Computed values

TiCr2CdO6 in R3, no. 146 by SevenNet-0 (machine-learned potential) -> C44 56.11 GPa, VRH Poisson's ratio 0.341, longitudinal acoustic velocity (polycrystalline average) 6.647 km/s, transverse sound velocity v_t of the polycrystalline aggregate 3.269 km/s, Debye temperature (elastic) 490.4 K
CS2 in Pa-3, no. 205 by rVV10 -> C44 4.31 GPa, VRH Poisson's ratio 0.333
NiPtCo2Fe6 in P4mm, no. 99 by EAM (force field) (remark: doubtful: it relaxed to a cell whose proportions differ from the given one's by over 8%) -> C44 121.5 GPa, VRH Poisson's ratio 0.331, longitudinal acoustic velocity (polycrystalline average) 5.268 km/s, transverse sound velocity v_t of the polycrystalline aggregate 2.650 km/s, Debye temperature (elastic) 391.1 K
ordered Cs1.5Na1.5Bi in P3m1, no. 156 by PET-OMAD-S (machine-learned potential) -> C44 5.70 GPa, VRH Poisson's ratio 0.243, longitudinal acoustic velocity (polycrystalline average) 1.959 km/s, transverse sound velocity v_t of the polycrystalline aggregate 1.141 km/s, Debye temperature (elastic) 107.0 K
SnCd4STe4 in R-3m, no. 166 by PET-OMAD-S (machine-learned potential) -> C44 28.27 GPa, VRH Poisson's ratio 0.317, longitudinal acoustic velocity (polycrystalline average) 3.467 km/s, transverse sound velocity v_t of the polycrystalline aggregate 1.793 km/s, Debye temperature (elastic) 201.6 K
CuCoRhNb in F-43m, no. 216 by r2SCAN meta-GGA -> C44 114.0 GPa, VRH Poisson's ratio 0.401
In6BAs7 in R3m, no. 160 by PET-MAD-S 1.6 (machine-learned potential) -> C44 24.62 GPa, VRH Poisson's ratio 0.320, calculated Vickers hardness (empirical relation) 3.598 GPa, longitudinal acoustic velocity (polycrystalline average) 4.043 km/s, transverse sound velocity v_t of the polycrystalline aggregate 2.080 km/s, Debye temperature (elastic) 233.0 K
Ti2WVC4 in R-3m, no. 166 by MACE-MPA-0 (machine-learned potential) -> C44 225.2 GPa, VRH Poisson's ratio 0.253, longitudinal acoustic velocity (polycrystalline average) 8.414 km/s, transverse sound velocity v_t of the polycrystalline aggregate 4.841 km/s, Debye temperature (elastic) 747.0 K
GaScGd in I4/mmm, no. 139 by PET-OMat-S (machine-learned potential) -> C44 26.51 GPa, VRH Poisson's ratio 0.274, longitudinal acoustic velocity (polycrystalline average) 3.860 km/s, transverse sound velocity v_t of the polycrystalline aggregate 2.155 km/s, Debye temperature (elastic) 245.5 K
Au2Ni5Sb in I4/mmm, no. 139 by MACE-MPA-0 (machine-learned potential) -> C44 70.58 GPa, VRH Poisson's ratio 0.353, longitudinal acoustic velocity (polycrystalline average) 4.314 km/s, transverse sound velocity v_t of the polycrystalline aggregate 2.054 km/s, Debye temperature (elastic) 286.9 K
LaCdPSe in R-3m, on the lattice of LaCdPS by SevenNet-0 (machine-learned potential) -> C44 28.59 GPa, VRH Poisson's ratio 0.371, longitudinal acoustic velocity (polycrystalline average) 4.082 km/s, transverse sound velocity v_t of the polycrystalline aggregate 1.848 km/s, Debye temperature (elastic) 212.3 K
In6NP4As in P3m1, no. 156 by GFN1-xTB (tight binding) -> C44 10.84 GPa, VRH Poisson's ratio 0.369, calculated Vickers hardness (empirical relation) 2.709 GPa, longitudinal acoustic velocity (polycrystalline average) 4.183 km/s, transverse sound velocity v_t of the polycrystalline aggregate 1.903 km/s, Debye temperature (elastic) 217.9 K
Co3Nb2Si Laves phase by PET-OMat-S (machine-learned potential) -> C44 88.96 GPa, VRH Poisson's ratio 0.273, longitudinal acoustic velocity (polycrystalline average) 6.446 km/s, transverse sound velocity v_t of the polycrystalline aggregate 3.604 km/s, Debye temperature (elastic) 509.9 K
Cu2AgAsTe4 in I-42m, no. 121 by PET-MAD-S 1.6 (machine-learned potential) -> C44 22.54 GPa, VRH Poisson's ratio 0.343, longitudinal acoustic velocity (polycrystalline average) 3.436 km/s, transverse sound velocity v_t of the polycrystalline aggregate 1.680 km/s, Debye temperature (elastic) 184.7 K
Na2H4InO4Cl in P4/nmm, no. 129 by MACE-MPA-0+D3(BJ) (machine-learned potential) -> C44 17.47 GPa, VRH Poisson's ratio 0.336, longitudinal acoustic velocity (polycrystalline average) 3.997 km/s, transverse sound velocity v_t of the polycrystalline aggregate 1.987 km/s, Debye temperature (elastic) 279.0 K
Ba2PdSe in R-3m by MACE-MPA-0 (machine-learned potential) -> C44 18.06 GPa, VRH Poisson's ratio 0.281, longitudinal acoustic velocity (polycrystalline average) 3.214 km/s, transverse sound velocity v_t of the polycrystalline aggregate 1.775 km/s, Debye temperature (elastic) 177.7 K